Calculated properties

[r2SCAN+rVV10] V6MoAl (space group #38): density of states within about 0.4 eV of the Fermi energy = 1.063 states/eV per atom
[PET-OMat-S (machine-learned potential)] Ba2AgCu (space group #160): mean atomic volume = 40.6 Å³ per atom
[rev-vdW-DF2] Nb3MoAl2C2 (space group #156), vanadium dopant on a niobium site (site 1 of 3), substituted fraction x = 1/12 (remark: doubtful: it includes the strain energy of another functional's geometry): substitution energy E_sub = 0.19 eV
[LDA] USbS(100) slab (space group #129), film thickness 6.0 Å: density of states within about 0.2 eV of the Fermi energy = 2.304 states/eV per atom, near-EF spin polarization = 84.45 %, maximum local spin moment = 1.894 Bohr magnetons